Simulation summary

Formula	Symmetry	Case	Functional	Result
wurtzite aluminium nitride	#186	substitutional cadmium impurity at the aluminum site, charge 0, spin 1/2, about C3v symmetry, nucleus: Al with 4 N at 1.89 to 1.92 Å, 7.14 Å from the atom with the most spin	DD-PBE0 on HSE06 geometries	²⁷Al quadrupolar coupling constant 2.27 MHz; spin density integrated over the atom's Voronoi cell 0.002 electrons
α-aluminium oxide	-	complex formed by a substitutional calcium impurity at the aluminum site and a substitutional chlorine impurity at the oxygen site, charge +1, spin 1/2, about C1 symmetry, nucleus: Al with 6 O at 1.78 to 2.22 Å, 2.22 Å from the atom with the most spin	DFT-HSE06	²⁷Al quadrupolar coupling constant -7.65 MHz; electric field gradient asymmetry parameter 0.73; spin density integrated over the atom's Voronoi cell -0.007 electrons; spin-up minus spin-down s occupation in the atom's PAW sphere -0.003 electrons; p contribution to the site's PAW-sphere spin magnetisation -0.004 electrons; d-orbital spin population in the atom's PAW sphere -0.001 electrons